Calculated properties

Cu4SiGeTe6 (Cm)
functional: DFT-PBEsol
density of states within about 0.4 eV of the Fermi level: 0.222 states/eV per atom
shear modulus (Hill average): 24.22 GPa
Young's modulus (Hill average): 64.04 GPa
highest zone-centre vibration of the computed cell: 338.5 cm⁻¹
energy of mixing from Cu2GeTe3 and Cu2SiTe3 in the Imm2 structure: -0.960 meV/atom
Poisson's ratio (Hill average): 0.322

intermetallic Ta6Zn2AlIn3 (I4mm, #107)
functional: DFT-r2SCAN
density of states within about 0.4 eV of the Fermi level: 0.374 states/eV per atom

intermetallic Zr8Fe3Ni (P422, #89)
functional: DFT-PBEsol
density of states within about 0.4 eV of the Fermi level: 1.127 states/eV per atom

LiZrSe2 (lithium zirconium selenide) (P-3m1, #164)
functional: SCAN+rVV10
density of states within about 0.4 eV of the Fermi level: 0.394 states/eV per atom